GeK2O2S in #12
functional: DFT (r2SCAN)
formation energy: -1.6 eV per atom